Calculations on C17H38N4O3 (space group P1) with r²SCAN+rVV10 yield a me* (4° from [100]) of 3.8 mₑ, an electron effective mass me* (17° off the b-axis) of 20 mₑ and a me* at 6° from the ab-plane normal of 46 mₑ.